DFT results

Calculations on P4/mmm NbRu(101) on Fm-3m CdF2(110) with r2SCAN+rVV10 yield a shortest interatomic distance across the interface of 2.00 angstrom and an interface dipole of 0.713 eV.
With r2SCAN+rVV10, we obtain for WC (10-10) (P-6m2)/Cu (100) (Fm-3m) a work of separation of 3.59 J/m^2, a shortest interatomic distance across the interface of 1.91 angstrom and a contact potential of 0.938 eV.
With r2SCAN+rVV10, we obtain for Ti3AlC2 (0001) (P6_3/mmc)/Li3Sb (111) (Fm-3m) a shortest interatomic distance across the interface of 2.75 angstrom and an interface dipole of 2.76 eV.
Calculations on the AlGaAs (Al fraction 0.25)/In0.125Ga0.875As0.75Sb0.25 interface grown on GaAs(001) with HSE06 with spin–orbit coupling yield a ΔEc (In0.125Ga0.875As0.75Sb0.25 relative to Al0.25Ga0.75As) of -0.256 eV, a ΔEv (Al0.25Ga0.75As relative to In0.125Ga0.875As0.75Sb0.25) of -0.613 eV, a calculated Eg(Al0.25Ga0.75As) of 1.62 eV and a calculated Eg(In0.125Ga0.875As0.75Sb0.25) of 0.754 eV.
With r2SCAN+rVV10 with HSE06 band edges, we obtain for CdF2 (110) (Fm-3m) deposited on ZnO (11-20) (P6_3mc), fit 3 a ΔEv (CdF2 relative to ZnO) of -2.18 eV and a ΔEc (CdF2 relative to ZnO) of 0.524 eV.
With r2SCAN+rVV10, we obtain for Ru (0001) in contact with rhombohedral perovskite-structured LaAlO3 (10−10) (remark: this method failed a lab check: a work of adhesion's change between two substrates) a work of separation of 1.15 J/m^2, a work of adhesion (capped at twice the metal surface energy) of 1.15 J/m^2 and an equilibrium wetting angle θeq of 130 degrees.
With r2SCAN+rVV10 with HSE06 band edges, we obtain for Fm-3m Ba2MgWO6(111) on P-3m1 HfS2(0001) a ΔEv (Ba2MgWO6 relative to HfS2) of 0.897 eV and a ΔEc (Ba2MgWO6 relative to HfS2) of 3.34 eV.
With r2SCAN+rVV10 with HSE06 band edges, we obtain for SnO2 (100) (P4_2/mnm) deposited on CaCrO4 (100) (I4_1/amd) a ΔEv (SnO2 relative to CaCrO4) of 0.0293 eV and a ΔEc (SnO2 relative to CaCrO4) of -0.677 eV.
Calculations on Al5C3N (0001) (P6_3/mmc)/InP (110) (F-43m) with r2SCAN+rVV10 yield a work of separation of 0.506 J/m^2, a shortest interatomic distance across the interface of 2.50 angstrom and an interface dipole of -0.592 eV.
Calculations on NbIr3 (110) (Pm-3m)/ThO2 (110) (Fm-3m) with r2SCAN+rVV10 yield a shortest interatomic distance across the interface of 2.12 angstrom and an interface dipole of 2.29 eV.
Calculations on CuBr (110) (F-43m)/BaTi2O5 (10-1) (C2) with r2SCAN+rVV10 yield a work of separation of 0.675 J/m^2, a shortest interatomic distance across the interface of 1.92 angstrom and an interface dipole of 0.258 eV.
Calculations on In0.3125Ga0.6875As0.125Sb0.875/In0.0625Al0.9375As0.375Sb0.625 on GaSb(001) with HSE06 with spin–orbit coupling yield a ΔEc (In0.0625Al0.9375As0.375Sb0.625 relative to In0.3125Ga0.6875As0.125Sb0.875) of 0.499 eV, a ΔEv (In0.3125Ga0.6875As0.125Sb0.875 relative to In0.0625Al0.9375As0.375Sb0.625) of 0.539 eV, a calculated Eg(In0.3125Ga0.6875As0.125Sb0.875) of 0.333 eV and a calculated Eg(In0.0625Al0.9375As0.375Sb0.625) of 1.37 eV.